Within r2SCAN+U, monoclinic BaCo$_2$Sn$_2$O$_7$ (space group C2/m, no. 12) is found to have a mean phonon frequency ⟨ω⟩ for Ba atoms of 102 1/cm, a mean phonon frequency ⟨ω⟩ for Co atoms of 206 1/cm, a mean phonon frequency ⟨ω⟩ for Sn atoms of 214 1/cm and a mean phonon frequency ⟨ω⟩ for O atoms of 398 1/cm.

Within r²SCAN, monoclinic KH$_3$PO$_3$F (space group P2$_1$/c, no. 14) is found to have a mean phonon frequency ⟨ω⟩ for K atoms of 123 1/cm, a mean phonon frequency ⟨ω⟩ for H atoms of 1478 1/cm, a mean phonon frequency ⟨ω⟩ for P atoms of 564 1/cm, a mean phonon frequency ⟨ω⟩ for O atoms of 471 1/cm and a mean phonon frequency ⟨ω⟩ for F atoms of 224 1/cm.

Within r²SCAN, orthorhombic BaGaF$_5$ (space group P2$_1$2$_1$2$_1$, no. 19) is found to have a mean phonon frequency ⟨ω⟩ for Ba atoms of 96 1/cm, a mean phonon frequency ⟨ω⟩ for Ga atoms of 261 1/cm and a mean phonon frequency ⟨ω⟩ for F atoms of 294 1/cm.

monoclinic TaSe$_3$ (space group P2$_1$/m, no. 11) was studied in r2SCAN+rVV10, where its mean phonon frequency ⟨ω⟩ for Ta atoms equals 141 1/cm and its mean phonon frequency ⟨ω⟩ for Se atoms equals 165 1/cm.

Within r²SCAN, τ4-FeAl$_3$Si$_2$ (space group Pbcn, no. 60) is found to have a mean phonon frequency ⟨ω⟩ for Fe atoms of 264 1/cm, a mean phonon frequency ⟨ω⟩ for Al atoms of 276 1/cm and a mean phonon frequency ⟨ω⟩ for Si atoms of 272 1/cm.

Within r²SCAN, trigonal BaPdWO$_6$ (space group P312, no. 149) is found to have a mean phonon frequency ⟨ω⟩ for Ba atoms of 89 1/cm, a mean phonon frequency ⟨ω⟩ for Pd atoms of 254 1/cm, a mean phonon frequency ⟨ω⟩ for W atoms of 171 1/cm and a mean phonon frequency ⟨ω⟩ for O atoms of 444 1/cm.

Within r²SCAN, rhombohedral Ca$_2$LaNbO$_6$ (space group R3, no. 146) is found to have a mean phonon frequency ⟨ω⟩ for Ca atoms of 229 1/cm, a mean phonon frequency ⟨ω⟩ for La atoms of 130 1/cm, a mean phonon frequency ⟨ω⟩ for Nb atoms of 244 1/cm and a mean phonon frequency ⟨ω⟩ for O atoms of 386 1/cm.

tetragonal GaSbO$_4$ (space group I4$_1$md, no. 109) was studied in r²SCAN, where its mean phonon frequency ⟨ω⟩ for Ga atoms equals 233 1/cm, its mean phonon frequency ⟨ω⟩ for Sb atoms equals 245 1/cm and its mean phonon frequency ⟨ω⟩ for O atoms equals 492 1/cm.

monoclinic AgMn$_3$O$_8$ (space group C2/m, no. 12) was studied in r2SCAN+U, where its mean phonon frequency ⟨ω⟩ for Ag atoms equals 123 1/cm, its mean phonon frequency ⟨ω⟩ for Mn atoms equals 340 1/cm and its mean phonon frequency ⟨ω⟩ for O atoms equals 407 1/cm.

cubic ZrTi$_3$N$_4$ (space group Pm-3m, no. 221) was studied in r²SCAN, where its mean phonon frequency ⟨ω⟩ for Zr atoms equals 233 1/cm, its mean phonon frequency ⟨ω⟩ for Ti atoms equals 220 1/cm and its mean phonon frequency ⟨ω⟩ for N atoms equals 503 1/cm.

Within r2SCAN+rVV10, monoclinic CsRbSnTeS$_2$ (space group C2/m, no. 12) is found to have a mean phonon frequency ⟨ω⟩ for Cs atoms of 51 1/cm, a mean phonon frequency ⟨ω⟩ for Rb atoms of 68 1/cm, a mean phonon frequency ⟨ω⟩ for Sn atoms of 142 1/cm, a mean phonon frequency ⟨ω⟩ for Te atoms of 83 1/cm and a mean phonon frequency ⟨ω⟩ for S atoms of 198 1/cm.

trigonal HgGeS (space group P3m1, no. 156) was studied in r2SCAN+rVV10, where its mean phonon frequency ⟨ω⟩ for Hg atoms equals 26 1/cm, its mean phonon frequency ⟨ω⟩ for Ge atoms equals 139 1/cm and its mean phonon frequency ⟨ω⟩ for S atoms equals 242 1/cm.